According to r2SCAN+rVV10 on rev-vdW-DF2 geometries, an ordered monolayer of the amine C6H7N (R-NH2 → RNH2*, R = phenyl) on bare wurtzite ZnO(10-10) (2.98 molecules per nm², 1 per cell) (remark: this kind of calculation missed its lab check; such changes were mostly too negative) has a coating-induced work function change Δφ from the vacuum level shift under flat-band conditions of -1.50 eV.
At the BEEF-vdW on rev-vdW-DF2 geometries level, an ordered monolayer of the phosphonic acid C18H39O3P (R-PO(OH)2 → RPO3H* + ½ H2, R = octadecyl) on bare Cu(110) (3.19 molecules per nm², 2 per cell) (remark: this kind of calculation missed its lab check; such changes were mostly too negative; a thicker slab binds a little more weakly) shows a WF shift vs. uncoated substrate of -0.91 eV.
At the r2SCAN+rVV10 on rev-vdW-DF2 geometries level, an ordered monolayer of the alcohol C18H38O (R-OH → RO* + H*, R = octadecyl, H* on a surface anion) on unmodified ZrO2(001) in the monoclinic phase (areal density 3.73 nm⁻², 1-molecule supercell) (remark: this kind of calculation missed its lab check; such changes were mostly too negative; the surface may rebuild to a lower form) shows a coating-induced work function change Δφ from the vacuum level shift under flat-band conditions of -1.30 eV.
According to rev-vdW-DF2, an ordered monolayer of the thiol C18H38S (R-SH → RS* + ½ H2, R = octadecyl) on clean Ni(111) single-crystal surface (areal density 3.85 nm⁻², 1-molecule supercell) (remark: this kind of calculation missed its lab check; such changes were mostly too negative) has a WF shift vs. uncoated substrate of -1.82 eV.
At the BEEF-vdW on rev-vdW-DF2 geometries level, an ordered monolayer of the phosphonic acid C6H7O3P (R-PO(OH)2 → RPO3H* + H*, R = phenyl, H* on a surface anion) on clean β-Ga2O3(010) (areal density 4.37 nm⁻², 3-molecule supercell) (remark: this kind of calculation missed its lab check; such changes were mostly too negative; protons moved, so the layer isn't quite the equation's product) shows a coating-induced work function change Δφ from the vacuum level shift under flat-band conditions of -1.26 eV.
According to BEEF-vdW on rev-vdW-DF2 geometries, an ordered monolayer of the carboxylic acid C7HF5O2 (R-COOH → RCOO* + H*, R = pentafluorophenyl, H* on a surface anion) on bare AlN(10-10) (4.32 molecules per nm², 2 per cell) (remark: this kind of calculation missed its lab check; such changes were mostly too negative) has a coating-induced work function change Δφ from the vacuum level shift under flat-band conditions of 0.53 eV.
At the r2SCAN+rVV10 on rev-vdW-DF2 geometries level, an ordered monolayer of the thiol C12H23F3S (R-SH → RS* + ½ H2, R = 12,12,12-trifluorododecyl) on bare Ta(110) (3.72 molecules per nm², 2 per cell) (remark: this kind of calculation missed its lab check; such changes were mostly too negative) shows a WF shift vs. uncoated substrate of -1.32 eV.
According to optB88-vdW on rev-vdW-DF2 geometries, an ordered monolayer of the alkene C13H27N (Si-H* + R-CH=CH2 → Si-CH2CH2R*, R = 11-aminoundecyl) on H-capped Si(111) (every first-layer Si bearing a single H) (areal density 3.91 nm⁻², 2-molecule supercell) (remark: this kind of calculation missed its lab check; such changes were mostly too negative) has a coating-induced work function change Δφ from the vacuum level shift under flat-band conditions of -1.52 eV.